Simulation summary

pristine p(2×2)-reconstructed Si(100) with buckled dimers, Si atom (in Br3Si; bonded to 3 Br, and to Si of the surface) of reacted SiBr4 (split into Br3Si (on Si) and Br (on Si)), surface coverage 0.85 nm⁻² / PBEsol ΔSCF on r2SCAN+rVV10 geometries (remark: not checked against measurements; other products may be lower) / Si 2p3/2 XPS peak shift in binding energy, referenced to Si with 4 bonded Br neighbours in SiBr4 vapour: -2.56 eV
S substituting for Ni at the coincidence interface of Pnma NiSi(010) with Ta-terminated WC-type TaN(0001), A = 1.42 nm² per solute, coincidence lattice of 5:19 surface meshes, azimuthal rotation 7.4°, TaN strained by 3.5% and -3% / RPBE (remark: not checked against measurements; an idealized interface, with no sites tried inside the TaN) / impurity segregation energy at the most favourable site with respect to a substitutional lattice site in bulk NiSi (negative = exothermic): -2.47 eV
amorphous InGaZnO4 quenched at 270 K/ps, Zn atom (neighbours O at 1.91, 1.95 and 2.00 Å; H at 1.69 Å; nearest metal Zn at 3.02 Å; 1.69 Å from the defect) at an O vacancy holding one H (charge -1; as H on metal; the missing O was bonded to 2 In and 2 Zn; nearest metals Zn at 1.7 Å, Zn at 1.9 Å, In at 2.7 Å, In at 2.7 Å and Ga at 3.2 Å) / DFT (r2SCAN) (remark: not checked against measurements; a learned potential made the glass; metals trap two of the electrons, and in HSE06 such forms are almost never as stable as charge +1; includes a lasting rearrangement of the glass; without the cell's charged background, about 0.2 eV higher per unit of positive charge; with the core hole its sign may differ) / Zn 1s binding energy shift without final-state effects, relative to the Zn average in the defect-free film: 0.45 eV / initial-state Zn 1s core-level binding energy shift relative to the same atom in the defect-free structure: 0.98 eV
α-cristobalite SiO2(101) with 4.9 single silanols per nm², etch step (*O)SiF3 + HF(g) → *OH + SiF4(g) (HF breaking the last Si-O back bond), 1.63 nm² cell / RPBE//r2SCAN+rVV10 (remark: r2SCAN+rVV10 missed its lab check on barriers) / activation energy from the adsorbed state: 1.24 eV / ETS (relative to separated reactants): 0.97 eV / energy barrier for the back reaction from the adsorbed product complex: 1.15 eV
OH-terminated MgO(111) with a bridging OH density of 13.1 nm⁻², C atom (in C2H5S, which has no bond to the surface; bonded to 3 H and C) of the adsorbed product of the step OH* + EtSH → SEt* + H2O, surface coverage 1.09 nm⁻² / PBEsol ΔSCF on r2SCAN+rVV10 geometries (remark: its lab check passed, but had no case like this; the product may have lower forms) / EB(C 1s) (adsorbate-free surface E_vac = 0, calibrated to one experimental line): 288.22 eV
α-aluminum oxide, Pb on the Al site (Pb_Al), q = +1, defect density 1×10²⁰ cm⁻³, without phonon-carrier scattering / HSE06 (partly with r2SCAN force constants) + T-matrix and Boltzmann transport (remark: the same calculation in r2SCAN missed its lab check on dopants that give free carriers) / mean rate of pure mass-difference scattering of phonons by defects at 2 THz: 6.4 ns⁻¹ / mean rate of pure mass-difference scattering of phonons by defects at 3 THz: 140 ns⁻¹ / mean rate of pure mass-difference scattering of phonons by defects at 4 THz: 490 ns⁻¹ / mean rate of pure mass-difference scattering of phonons by defects at 6 THz: 75 ns⁻¹ / mean rate of pure mass-difference scattering of phonons by defects at 8 THz: 67 ns⁻¹ / mean rate of pure mass-difference scattering of phonons by defects at 12 THz: 42 ns⁻¹
amorphous SiOCN with 11% H / r2SCAN+rVV10 (remark: the glass is a bond-switching model) / ρm: 2.35 g/cm3
zinc-blende SiC (3C, F-43m) with 3.12% In substitution on the C sublattice (1.5×10²¹ dopants/cm³), periodically doped with neutral impurities, r2SCAN cell parameters from before doping, excluding SOC / TASK on r2SCAN geometries (remark: not checked against measurements; the conduction band edge is ill-defined) / doping-induced energy shift of the lowest sublevel of the split minority-spin conduction band minimum: -0.326 eV / spectral weight of the lowest component of the split conduction band minimum in the minority-spin channel: 29 % / minority-spin CB edge shift (doped − undoped), second-lowest split level: 0.201 eV / spectral weight of the second-lowest-energy component of the split conduction band minimum in the minority-spin channel: 64 %
Ti2N [P42/mnm], Au on N's site / optB86b-vdW on r2SCAN geometries (remark: not checked against measurements) / Au impurity formation energy, referenced to bulk Au and N2: 8.06 eV
β-silicon nitride [P6_3/m], interstitial Ta (Ta_i), charge -2, spin 1/2, about C1 symmetry, nucleus: Si with 4 N at 1.83 to 1.93 Å, 2.85 Å from the atom with the most spin / r2SCAN on HSE06 geometries (remark: a lower, rearranged state exists) / Voronoi spin population of the atom: 0.012 electrons
Ir(CH2CHCH2)(CH2CCH2)* → Ir(CH2CHCH2)* + CH2CCH2* on Ir(111) / rev-vdW-DF2 (remark: this method missed its lab check) / activation energy from the adsorbed reactant: 0.35 eV
cubic titanium nitride (TiN) [Fm-3m], isolated [111] wire in vacuum, 0.48 nm in diameter,, 14 atoms per unit cell, composition Ti7N7 / PBEsol on rescaled r2SCAN geometries (remark: this method missed its lab check on elements' work functions) / electron work function: 3.16 eV
2H-MoS2 [P63/mmc], I on S's site / r2SCAN+rVV10 with HSE06 band edges (remark: this method missed its lab check on levels) / no-phonon line energy for hole trapping by the defect in charge state 0: 1.06 eV / lattice relaxation energy for hole capture by the 0 charge state: 0.05 eV / PL FWHM (300 K, hole capture, initial charge 0): 0.12 eV
hcp Ru (11-22)[1-100] symmetrical tilt grain boundary containing Zn, solute coverage 1.06 atoms/nm² / DFT (r2SCAN) (remark: this method missed its lab check) / segregation energy at the most stable site, relative to the most stable site in bulk Ru (negative = bound): -0.36 eV
the reaction SiHCl3* → SiCl3* + H* on Mo(110) / harmonic transition-state theory on RPBE//rev-vdW-DF2 (remark: it probably has a faster way to split; the saddle is mainly another motion than the bond's breaking) / log10 kb (s⁻¹ per site, unit coverages) at 300 °C: -6.3 / log10 γ at 300 °C, γ = reaction probability per gas-surface collision: -8.5
cubic ruthenium aluminide (RuAl) [Pm-3m], interstitial F (F_i) / DFT (r2SCAN) (remark: not checked against measurements) / relative formation energy of F (most stable site = 0) under extreme Ru-rich conditions, at which a native defect forms at no energy cost: 0.92 eV / relative formation energy of F (most stable site = 0) under extreme Al-rich conditions, at which a native defect forms at no energy cost: 1.87 eV / ΔEf relative to the most stable F site (midpoint chemical potentials): 1.39 eV
tetragonal (P42/nmc) HfO2, clamped to the polar phase's (101) plane at +3% biaxial strain, in its own lowest orientation / DFT-PBEsol (remark: not checked against measurements; the tetragonal cell is distorted, and is tetragonal only on average) / calculated band-gap energy: 4.73 eV
β-Ga2O3 (C2/m) with substitutional Ce_Ga at a concentration of 3.2×10²¹ cm⁻³ (8.33% of Ga sites), r2SCAN cell dimensions of the dopant-free crystal, periodic neutral dopants on 6-coordinate sites with O ligands, spin-orbit effects excluded / LAK on r2SCAN geometries (remark: not checked against measurements; dopant states pin the Fermi level, so the carrier count is an estimate) / shift of the conduction band minimum on doping, referenced to the host atomic cores: 0.306 eV / band-unfolding weight of the CBM state: 79 % / Ce character of the CBM: 2.7 % / CB edge exchange splitting (minority spin minus majority spin): 0.019 eV
m-ZrO2 (011) slab in vacuum (P21/c, 8 cation layers), 3 NH3 adsorbed on each surface per 38 Å² cell / one-shot HSE06 on r2SCAN+rVV10 orbitals and geometries (remark: this method missed its lab check; sensitive to the arrangement of H; the k-mesh can miss a band edge) / ionization energy from the bulk VBM averaged over both surfaces: 5.16 eV
PtF3 → PtF2 + F (gas phase) / PBE0-D3(BJ)//ωB97X-D3(BJ) (remark: not checked against measurements) / bond cleavage energy at 0 K: 2.26 eV
P in place of one Ir atom 3.5 Å below the Si-terminated IrSi(011) surface, axes b < a < c / BEEF-vdW on rescaled rev-vdW-DF2 geometries (remark: the same calculation in rev-vdW-DF2 missed its lab check on pure metals; a whole plane shifted sideways, so it may depend on the slab's size) / E_subst for P replacing Ir, with μ(P) = E(PH3, gas) − (3/2)E(H2, gas) and μ(Ir) = E(solid Ir) per atom: 1.88 eV
lone yttrium adatom on suspended monolayer graphene with a subnanometre one-ring pore (six C atoms removed) whose 6 edge atoms are each capped by one hydrogen atom / rev-vdW-DF2 on r2SCAN+rVV10 geometries (remark: not checked against measurements) / out-of-plane migration barrier through the layer from the landing site: 1.14 eV
polar dissociation of an isolated IrClBr3 molecule to IrBr3⁺ and Cl⁻ by electron impact / ωB97M-V//ωB97X-D3(BJ) (remark: not checked against measurements; a ground state's spin is unsure) / reaction threshold energy from thermochemistry at 0 K: 7.91 eV
In2O3 in the amorphous state, O atom (bonded to 3 In; 3.67 Å from the defect) at interstitial H (charge +1; as a hydroxyl; nearest metals In at 2.7 Å, In at 2.7 Å, In at 2.8 Å, In at 3.1 Å and In at 3.3 Å) / LAK on r2SCAN geometries (remark: such values missed their lab check; a learned potential made the glass; includes a lasting rearrangement of the glass) / C_Q(¹⁷O): 4.38 MHz
one Na atom on free-standing monolayer 1T-ZrS2 with one S vacancy in the upper face / RPBE on r2SCAN+rVV10 geometries (remark: the same calculation in r2SCAN+rVV10 missed its lab check) / transition-state energy relative to the isolated atom, for passage through the sheet: 0.90 eV / energy at the through-sheet saddle point with respect to an adatom on the defect-free sheet: 3.15 eV
SiH3 adsorbed on the Rh(211) surface / r2SCAN+rVV10//rev-vdW-DF2 (remark: the same calculation in rev-vdW-DF2 missed its lab check; a bond is so stretched that an adsorbate may be little more than its pieces; some starts fell apart, so it may be short-lived; the slab's lower magnetic state isn't used) / energy of formation from SiH4(g) and H2(g): -2.86 eV
near-interface regular Zn–O bond, a-HfO2 on a-InGaZnO4, 0.4 Å into the amorphous HfO2 from interface 1, total charge 0, reaction: Zn-O + H2 → Zn-H + H-O / RPBE (remark: one path at one site in one model; the reactants have a lower arrangement; the products have a lower arrangement; not checked against measurements) / energy of reaction (final minus initial state): 0.29 eV
amorphous multicomponent oxide with In, Ga and Zn cations in a mole ratio of 1:1:2, Ga atom (neighbours O at 1.81, 1.83 and 1.89 Å; nearest metal Zn at 2.72 Å; 2.3 Å from the defect) with the most spin in its sphere at an O vacancy (charge +1; the missing O was bonded to 1 In, 1 Ga and 2 Zn; nearest metals Zn at 2.2 Å, Ga at 2.3 Å, In at 2.5 Å, Zn at 2.7 Å and Zn at 2.9 Å) / LAK on r2SCAN geometries (remark: a learned potential made the glass; this form is never the stable one in HSE06) / integrated s spin density within the atom's PAW sphere: 0.086 electrons / np↑ − np↓ within the atomic PAW sphere: 0.096 electrons / atomic d spin population ρd within the PAW radius: 0.009 electrons
aqueous cleavage of the Sn-O bond of Sn(OH)3-OGa(OH)2(H2O) (a cluster model of an oxide of In, Ga, Zn or Sn, such as IGZO or ITO) by HF, plus 3 explicit H2O, etchant conc. 1 M, route beginning with attachment of the incoming group to the metal / ωB97M-V/SMD//B3LYP-D4 (remark: this method missed its lab check; the metal has fewer neighbors than in many solids, so may react far more easily than its film; the metal may hold too few waters; ωB97M-V's barriers on metals are below measured ones; forms with a further bridge, which can be much lower, were left out) / ΔG‡ component at 25 °C from the electronic energy in vacuum: 40.3 kJ mol⁻¹ / implicit solvation contribution to the free energy barrier at 25 °C: 7.7 kJ mol⁻¹ / zero-point energy contribution to the Gibbs free energy of activation at 25 °C: 2.1 kJ mol⁻¹ / thermal enthalpy correction to ΔG‡ (excluding ZPE) at 25 °C: -3.0 kJ mol⁻¹ / −TΔS contribution to ΔG‡ at 25 °C: 5.8 kJ mol⁻¹
aluminum nitride (AlN), complex formed by Sc on the Al site and interstitial H (Sc_Al–H_i), charge +1, Cs symmetry, local vibrational mode: the highest of 3, mainly a stretch of N-H / RPBE at r2SCAN's lattice / harmonic vibrational wavenumber: 3163 cm⁻¹
pair of neutral O and K atoms in vacuum, lowest-lying state found, unrestricted orbitals / scalar-relativistic r2SCAN / ⟨S²⟩(R = 0.35 Å): 0.75 / ⟨S²⟩(R = 0.4 Å): 0.75 / ⟨S²⟩(R = 0.45 Å): 0.75 / ⟨S²⟩(R = 0.5 Å): 0.75 / ⟨S²⟩(R = 0.6 Å): 0.75 / ⟨S²⟩(R = 0.7 Å): 0.75
the reaction COOH* → CO* + OH* on Sc/Si-terminated ScSi(010) (axes c < a < b) / optB88-vdW//rev-vdW-DF2 (remark: the same calculation in rev-vdW-DF2 missed its lab check; the program warned about an electronic state; the saddle is mainly another motion than the bond's breaking) / activation energy from the adsorbed reactant: 0.33 eV